- CaZnSi [P63/mmc], -2.25% equibiaxial strain in (0001): LAK density of states within about 0.2 eV of the Fermi level 0.219 states/eV per atom